1. orthorhombic FeOF (iron oxyfluoride) (Pna21): HSE06 computed band gap 3.57 eV
2. monoclinic Cs2ZnSiS4 (C2): HSE06 computed least direct gap 4.67 eV
3. monoclinic AuBr3 (gold(III) bromide) (P21/c): r2SCAN+rVV10 volume 30.1 Å³ per atom
4. tetragonal NaAlCrF6 (P42nm): r2SCAN+U density 3.40 g/cm³